{"formula": "1T-ZrTe2", "case": "substitutional Ti impurity at the Zr site, Ti doping level: 11.1%", "xc": "r2SCAN+D3(BJ)", "unit-cell edge length a [angstrom]": 3.960, "c [angstrom]": 6.709, "⟨d⟩ from the doped site to its 6 NNs [angstrom]": 2.805, "lattice volume change on a per-atom basis [%]": -1.117}
{"formula": "tetragonal InAl4N5", "sg": "#82", "case": "(100) surface plane, film thickness 3.5 Å", "xc": "r2SCAN+SOC", "E_vac − E_CBM [eV]": 5.2}